Computed values

AgMgSb (P4/nmm, No. 129) (at the lattice parameters of KMgSb) was studied in PBE, where its mean nearest-neighbour distance equals 2.896 angstrom and its ⟨d⟩ from the Ag site to its 9 NNs equals 3.153 angstrom.
ordered Mg0.4Zn0.6O (R3m, No. 160) (-3% biaxial (10-10) strain at constant perpendicular cell length) was studied in PBEsol, where its mean nearest-neighbour distance equals 1.931 angstrom, its minimum first-shell coordination distance d_min of O equals 1.924 angstrom and its longest center-to-vertex distance in the O coordination polyhedron equals 1.947 angstrom.